At the PBE level, a (11-20)-oriented Ca2NCl surface (P-3m1) (thickness t = 7.2 Å) shows a calculated minimum direct band gap of 0.871 eV.
According to r²SCAN, a neutral gallium vacancy in GaAlO3 (R32) (supercell size: 40 atoms, reference: pure elements) (remark: doubtful: it includes the strain energy of another functional's geometry) has a defect formation enthalpy ΔH_f of 9.43 eV.